Task: estimate the DFT-HSE06 result for an N vacancy with added F near the interface of SiO2 on the polar faces of GaN (3.9 Å into the GaN from interface 1, the Ga face, (0001), of GaN against SiO2) (remark: one site in one model; shallow levels aren't counted).
Answer: charge state with minimum formation energy at the GaN VBM 2 e and q (E_F at GaN CBM) 0.00 e

Task: estimate the DFT-r2SCAN result for a complex of one nitrogen vacancy and 2 hydrogen atoms near the interface of Al2SiO5 on GaN(0001) (distance from interface 1 1.5 Å, within GaN, (0001) Ga-face in contact with Al2SiO5) (remark: one site in one model; shallow levels aren't counted; the passivant doesn't stay bonded at the defect; the defect moves or rebonds away from this site; includes a wider rearrangement of the stack; its depth differs with its charge).
Answer: charge state with minimum formation energy at the GaN VBM 5 e and q (E_F at GaN CBM) 1 e

Q: What does TASK give for an N dangling bond + F, backed by two Si, near the interface of Si3N4 on polar GaN faces (2.7 Å inside the a-Si3N4 layer, measured from interface 1 with the Ga-face (0001) of GaN) (remark: one site in one model; shallow levels aren't counted; a lower structure may be missing; the passivant doesn't stay bonded at the defect; the defect moves or rebonds away from this site)?
A: The charge state with minimum formation energy at the GaN VBM is 0.00 e and the q (E_F at GaN CBM) is -2 e.

Task: estimate the DFT-HSE06 result for interstitial O near the interface of Al2O3 on GaN(0001) (0.1 Å into the amorphous Al2O3 from interface 2, the N face, (000-1), of GaN against Al2O3, bonded to 3 Al at charge 0, bonded to 3 Al at charge -2) (remark: one site in one model; shallow levels aren't counted; includes a wider rearrangement of the stack; the defect moves or rebonds away from this site; its depth differs with its charge).
Answer: charge state with minimum formation energy at the GaN VBM 0.00 e and q (E_F at GaN CBM) -2 e